Calculated properties

Formula  Symmetry  System  Functional  Remark  γ_surf [J/m2]  experiment
monoclinic CoSb₂ (010) surface  P2₁/c, #14  treated as non-magnetic  DFT-r2SCAN  -  1.02  -
OsPd₈Au₃Sn₁₂ (021) surface  P2/m, #10  -  DFT-r2SCAN  -  0.96  -
Cu16Si7As2Se23  P1  (010) surface  DFT-r2SCAN  -  0.33  -
Zr₅Pb₃O (10-11) surface  P6₃/mcm, #193  -  DFT-r2SCAN  -  1.27  -
CuInSi₄P₄ (100) surface  P1, #1  -  DFT-r2SCAN  may be polar  1.15  -
Mo15N16  Cm  (20-1) surface  DFT-r2SCAN  -  2.27  -
ReC₁₂As₃N₁₂F₃₂ (011) surface  P1, #1  -  DFT-r2SCAN  -  0.04  -
ordered Ge₀.₅Si₀.₅ (0001) surface  R-3m, #166  -  DFT-r2SCAN  -  1.42  -
KBa₄Sr₃Bi₃Te₃ (13-41) surface  R3, #146  -  r2SCAN+rVV10  may be polar  0.67  -
Zn₈Be₂₄PdTe₃₁ (11-20) surface  R3m, #160  -  DFT-r2SCAN  -  0.38  -
BiCu2BS4  I-4  (110) surface  DFT-r2SCAN  perhaps lowered by a distortion  0.22  -
TaNb₄S₄ (120) surface  I4/m, #87  -  DFT-r2SCAN  perhaps lowered by a distortion  1.01  -
MnZrN₂ (010) surface  Pnma, #62  -  DFT-r2SCAN  -  1.01  -
CuNiMn₂S₄ (101) surface  I-42m, #121  -  DFT-r2SCAN  -  0.84  -
RuRhGe₃ (001) surface  P-4c2, #116  -  DFT-r2SCAN  -  0.95  -
NdAgCl₄ (101) surface  I4₁/a, #88  -  r2SCAN+rVV10  perhaps lowered by a distortion  0.35  -
MgAs₂O₆ (11-22) surface  P-31m, #162  -  r2SCAN+rVV10  -  1.35  -
BaAgAl₃ (110) surface  I4mm, #107  -  DFT-r2SCAN  -  0.85  -
As4S6  Fd-3m  (331) surface  r2SCAN+rVV10  -  0.07  -
Cs₈(NO₂)(N₃)₇ (111) surface  P4₂cm, #101  -  DFT-r2SCAN  -  0.15  -
RuIr₂Zn₉ (116) surface  I4/mmm, #139  -  DFT-r2SCAN  -  1.46  -
Ag3Au2Zn2  R-3m  (10-14) surface  DFT-r2SCAN  -  0.89  -
PbHfO4  P2/c  (010) surface  DFT-r2SCAN  -  1.03  -
Sb₂SeS₂ (0001) surface  R-3m, #166  -  r2SCAN+rVV10  -  0.15  -
Hg₂ZnTe₃ (22-1) surface  Cc, #9  -  r2SCAN+rVV10  -  0.36  -
MgZn₂O₃ (100) surface  Cmc2₁, #36  -  DFT-r2SCAN  -  1.19  -
A15 Mo₃Ir (321) surface  -  -  DFT-PBEsol  -  3.19  -
AcSnGe (151) surface  Cmmm, #65  -  DFT-r2SCAN  -  0.64  -
CaO (11-24) surface  P6₃/mmc, #194  -  DFT-r2SCAN  -  1.06  CaO (Fm-3m): mean surface energy = 1.31 J/m² (296 K, total surface energy, heat of solution)
Sr₃IrO₆ (10-14) surface  R-3c, #167  -  DFT-r2SCAN  -  1.06  -
NaSr₇Ir₄Ta₄O₂₄ (100) surface  P1, #1  -  DFT-r2SCAN  -  1.38  -
Ti3Co4Sb3  Imm2  (100) surface  DFT-r2SCAN  -  1.50  -